Calculations on the reaction CH2OH* → CH2* + OH* on Mo(321) with rev-vdW-DF2 (remark: this method missed its lab check) yield a forward barrier E_a,fwd, referenced to the adsorbed reactant of 0.27 eV. With optB88-vdW//rev-vdW-DF2, we obtain for the reaction CH2C(CH)C(CH2)O* → CH2C(C)C(CH2)O* + H* on Ru(10-11) (remark: the same calculation in rev-vdW-DF2 missed its lab check) a forward barrier E_a,fwd, referenced to the adsorbed reactant of 0.60 eV. Calculations on the reaction Rh(MeCp)(chd)* → Rh(cyclo[C(CH2)CHCHCHCH])(chd)* + H* on Rh(111) (chd: 1,3-cyclohexadiene) with r²SCAN+rVV10//rev-vdW-DF2 (remark: the same calculation in rev-vdW-DF2 missed its lab check; the slab's lower magnetic state isn't used) yield a forward barrier E_a,fwd, referenced to the adsorbed reactant of 0.31 eV and an apparent activation barrier, referenced to the gas-phase reactant of -1.42 eV.